Task: estimate the r2SCAN on HSE06 geometries result for a pair made of a Lu-for-Hf substitution and a Lu-for-Hf substitution in monoclinic hafnium oxide (charge -1, spin 1/2, about C1 symmetry, nucleus: O with 3 Hf at 2.05 to 2.15 Å, 2.68 Å from the atom with the most spin) (remark: this charge is never the stable one).
Answer: eQV_zz/h at the ¹⁷O nucleus -1.62 MHz and Voronoi atomic spin population ρ 0.092 electrons

Task: estimate the r2SCAN on HSE06 geometries result for a pair made of a Zr-for-Al substitution and a Ga-for-Al substitution in α-alumina in R-3c (charge 0, spin 1/2, about C1 symmetry, nucleus: O with 3 Al at 1.82 to 1.94 Å and 1 Zr at 2.09 Å, 2.09 Å from the atom with the most spin) (remark: this charge is never the stable one).
Answer: eQV_zz/h at the ¹⁷O nucleus -2.68 MHz and Voronoi atomic spin population ρ 0.062 electrons

Q: What does PBEsol on HSE06 geometries give for a pair made of the O self-interstitial and a Hf-for-Zr substitution in monoclinic zirconia in P21/c (charge -1, spin 1/2, about C1 symmetry, nucleus: O with 3 Zr at 2.05 to 2.16 Å, 2.51 Å from the atom with the most spin) (remark: this charge is never the stable one; the sign means little, as η is near 1)?
A: The eQV_zz/h at the ¹⁷O nucleus is 0.65 MHz.

Task: estimate the PBEsol on HSE06 geometries result for a Mn-for-Hf substitution in zircon-type hafnium silicate (charge -1, spin 2, about C2v symmetry, nucleus: O with 1 Si at 1.64 Å, 1 Mn at 1.97 Å and 1 Hf at 2.28 Å, 1.97 Å from the atom with the most spin, mean of 2 alike) (remark: the sign means little, as η is near 1).
Answer: eQV_zz/h at the ¹⁷O nucleus -4.24 MHz

Q: What does r2SCAN on HSE06 geometries give for a pair made of the O self-interstitial and a W-for-Hf substitution in HZO (HfZrO4) in Pc (polar orthorhombic phase, Hf and Zr in alternate (001) planes, charge -1, spin 1/2, about C1 symmetry, nucleus: O with 1 W at 1.97 Å, 1 Hf at 2.07 Å and 1 Zr at 2.28 Å, 1.97 Å from the atom with the most spin)?
A: The eQV_zz/h at the ¹⁷O nucleus is -2.33 MHz and the Voronoi atomic spin population ρ is 0.042 electrons.

Q: What does r2SCAN on HSE06 geometries give for a pair made of a Li-for-Ga substitution and a Be-for-Ga substitution in beta-gallium oxide in C2/m (charge 0, spin 1/2, on the Ga site with 4 O at a mean 1.84 Å and the Ga site with 4 O at a mean 1.84 Å, about C1 symmetry, nucleus: O with 1 Be at 1.65 Å and 2 Ga at 1.86 to 2.06 Å, 2.32 Å from the atom with the most spin)?
A: The eQV_zz/h at the ¹⁷O nucleus is 1.70 MHz and the Voronoi atomic spin population ρ is 0.333 electrons.

Task: estimate the r2SCAN on HSE06 geometries result for a pair made of a missing O atom and a N-for-O substitution in rutile germanium dioxide (charge 0, spin 1/2, about C2v symmetry, nucleus: O with 3 Ge at 1.87 to 1.93 Å, 3.99 Å from the atom with the most spin, mean of 4 alike) (remark: this charge is never the stable one).
Answer: eQV_zz/h at the ¹⁷O nucleus 7.62 MHz and Voronoi atomic spin population ρ 0.018 electrons

Q: What does r2SCAN on HSE06 geometries give for a Tc-for-In substitution in bixbyite indium oxide in Ia-3 (charge +1, spin 3/2, on the In site with 6 O at a mean 2.18 Å, about S6 symmetry, nucleus: O with 4 In at 2.12 to 2.24 Å, 4.01 Å from the atom with the most spin, mean of 6 alike)?
A: The eQV_zz/h at the ¹⁷O nucleus is 1.58 MHz and the Voronoi atomic spin population ρ is 0.001 electrons.

Task: estimate the PBEsol on HSE06 geometries result for a pair made of a missing Zr atom and a F-for-O substitution in zircon (ZrSiO4) (charge 0, spin 1/2, about C1 symmetry, nucleus: O with 1 Si at 1.61 Å and 2 Zr at 2.14 to 2.28 Å, 2.71 Å from the atom with the most spin) (remark: this charge is never the stable one; the sign means little, as η is near 1).
Answer: eQV_zz/h at the ¹⁷O nucleus -2.04 MHz